Simulation summary

Within r2SCAN+rVV10, the reaction O-H* + HfI4 → O-HfI3* + HI at a full inhibitor layer of (dimethylamino)trimethylsilane (bound by SiMe3(NMe2) + H* → SiC3H9* + C2H7N; 2.5 per nm²) on amorphous HfO2 with 6.7×10¹⁴ OH/cm² (1.19 nm² cell) (remark: one patch of a glass that a learned potential made) is found to have a reacting H-I distance at the transition state of 1.87 Å, a reacting Hf-O distance at the transition state of 1.91 Å, a reacting O-H distance at the transition state of 1.34 Å and a reacting Hf-I distance at the transition state of 3.93 Å.
The reaction O-H* + HfI4 → O-HfI3* + HI at a full inhibitor layer of bis(dimethylamino)dimethylsilane (bound by SiMe2(NMe2)2 + H* → SiC4H12N* + C2H7N; 2.1 per nm²) on amorphous SiO2 with 4.1×10¹⁴ OH/cm² (1.45 nm² cell) was studied in r2SCAN+rVV10 (remark: one patch of a glass that a learned potential made; the slab has a lower form), where its reacting H-I distance at the transition state equals 1.80 Å, its reacting Hf-O distance at the transition state equals 2.04 Å, its reacting O-H distance at the transition state (shortest of 3) equals 1.01 Å, its reacting O-H distance at the transition state (longest of 3) equals 1.58 Å and its reacting Hf-I distance at the transition state equals 2.94 Å.